At the r2SCAN+rVV10 level, Au3 Cs2 K1 Sb2 (R3̄m) shows a net magnetic moment μ of 0.00 μ_B/atom.

According to r2SCAN, Mn2 Sb2 Sr3 Te2 (R3m) has a net magnetic moment μ of 0.00 μ_B/atom.

According to r2SCAN+rVV10, As1 Ga1 O3 (P3̄1c) has a net magnetic moment μ of 0.00 μ_B/atom.

According to PBE, magnesium dichloride (Fm3̄m) has a net magnetic moment μ of 0.00 μ_B/atom.